DFT (r2SCAN) gives an O atom (bonded to 3 In; 3.28 Å from the defect) at an O vacancy holding one H (charge +1; as H on metal; the missing O was bonded to 1 In and 2 Ga; nearest metals Ga at 1.9 Å, In at 2.3 Å, Ga at 2.8 Å, In at 3.5 Å and In at 3.6 Å) in amorphous oxide of In and Ga in the atomic ratio 1:1 (remark: such values missed their lab check; a learned potential made the glass) a ¹⁷O quadrupolar coupling constant C_Q of -3.73 MHz and an asymmetry parameter η of the electric field gradient tensor of 0.83.

DFT (LDA) predicts that the 16-formula-unit anatase TiO2 cell containing 1 Sb_Ti and 1 N_O (lowest arrangement found, stress-free, space group Pm, the ideal anatase cell's axes a ≤ b) (remark: not checked against measurements) has a cell length a of 3.749 Å, a b-axis length of 3.758 Å, a c of 9.541 Å and a formula unit volume Vfu of 33.61 Å^3.

binary-encounter-Bethe (BEB) theory on G0W0 levels//ωB97X-D3(BJ) gives gaseous ReF2 (name: rhenium difluoride) (remark: not checked against measurements) a total electron ionization cross section at 70 eV of 7.80 Å², a total electron ionization cross section at 100 eV of 7.96 Å², a total electron ionization cross section at 200 eV of 6.88 Å², a total electron ionization cross section at 500 eV of 4.36 Å² and a total electron ionization cross section at 1000 eV of 2.73 Å².

G0W0@ωB97X-D3(BJ)//ωB97X-D3(BJ) predicts that gaseous AlH3 (name: aluminium trihydride) (remark: not checked against measurements) has a binding energy of occupied level 2, counted from the highest, with levels of like energy grouped of 15.0 eV.